Calculations on the Y–Y pair (neutral atoms, isolated) (unrestricted formalism, lowest electronic state obtained) with scalar-relativistic Hartree-Fock (remark: unlike r2SCAN's) yield a net unpaired electron count at an internuclear distance of 1.1 Å of 4, a net unpaired electron count at an internuclear distance of 2 Å of 4, a net unpaired electron count at an internuclear distance of 2.2 Å of 4 and a net unpaired electron count at an internuclear distance of 2.6 Å of 2. Calculations on the gas-phase reaction Mo(CH2CHCH2)4 → Mo(CH2CHCH2)2 + CH2CHCH2CH2CHCH2 with ωB97M-V//PBE0-D3(BJ) (remark: not checked against measurements; unsure, as CCSD(T) disagrees; a ground state's spin is unsure) yield a molar reaction enthalpy at 298 K of 214.8 kJ mol⁻¹.